DFT results

Cr2MoFe (Fm-3m) was studied in DFT (PBEsol) (remark: not the ground state), where its volume equals 12.2 Å³/atom.
CsNaPH (P3m1) (at p = 3 GPa) was studied in DFT (PBEsol), where its volume equals 22.7 Å³/atom.